Calculated properties

| Crystal | Space group | Case | Functional | Remark | Result |
|---|---|---|---|---|---|
| NiCl2 | P63mc | sheet, 3 layers | r2SCAN+rVV10 | doubtful | electron effective mass m* 1.30 m₀ |
| monoclinic Ga$_4$SeS$_3$ | C2/m | nanosheet, 2 layers | HSE06+D3 | - | calculated energy band gap 2.90 eV |
| Ti2In | I4/mmm | - | PET-OMat-S (machine-learned potential) | - | mean atomic volume 18.7 Å³ per atom |
| orthorhombic gallium vanadate(110) surface | Cmcm | 4.6 Å film | vdW-DF-C09 | - | ionisation energy 8.44 eV |
| monoclinic YScGa$_2$N$_4$ | P2/m | neutral N-on-Sc antisite defect, 32-atom cell, from the pure elements | r2SCAN+D3(BJ)+SOC | - | ΔE$_f$ 7.49 eV |
| orthorhombic CdZn$_4$Se$_3$Te$_2$(010) surface | Imm2 | 8.4 Å film | DFT (r2SCAN) | - | ionisation energy 5.31 eV |
| Fe2Co2Ge | - | (0001) film, about 12 Å thick (on the ordered crystal's own axes), with Ni for the outermost Fe | DFT (r2SCAN) | - | workfunction 4.21 eV |
| orthorhombic HgZnTe$_2$(100) surface | Pmn2$_1$ | 4.4 Å film | DFT (LDA) | - | ionisation energy 5.40 eV |
| B1 magnesium oxide | - | Au atom occupying a Mg lattice site, 1 in 16 | B1WC | - | calculated E$_{gap}$ (HOMO-LUMO) 1.976 eV; total spin magnetic moment of the cell 1 Bohr magnetons; maximum site-projected spin moment 0.523 Bohr magnetons |
| ThS2 | Fm-3m | (311) surface, 11.9 Å film | hybrid DFT (HSE06) | - | calculated smallest valence-to-conduction band gap at the same k-point 3.109 eV |
| CNAS (Ca$_3$Al$_3$Si$_2$NbO$_{14}$) | - | In atom occupying an Al lattice site, 1 in 6 | hybrid DFT (HSE06) | - | calculated largest energy gap near the Fermi level 5.423 eV; calculated E$_{gap}$ (HOMO-LUMO) 5.423 eV |
| orthorhombic Sc$_3$Ir$_2$Co(010) surface | Cmmm | 6.7 Å film | r2SCAN+rVV10 | - | workfunction 4.24 eV |
| Ba2LaCu3O7 | P4mm | - | optB88-vdW | - | DOS within ~0.4 eV of E$_F$ 0.382 states/eV per atom |
| monoclinic In$_4$AlGa$_3$N$_2$As$_6$ | Cm | - | DFT (r2SCAN) | - | mean atomic volume 21.9 Å³ per atom |
| orthorhombic bismuth trifluoride(100) surface | - | 16.3 Å film | hybrid DFT (HSE06) | - | surface energy per unit area 0.44 J/m2 |
| cubic HfMn$_4$In | F$\bar{4}$3m | Ti atom occupying a Hf lattice site, 1 in 4 | DFT (r2SCAN) | doubtful | lattice parameter along the a axis 7.405 Å; average bond length at the dopant site (16 nearest neighbors) 3.090 Å; change in average atomic volume -0.411 % |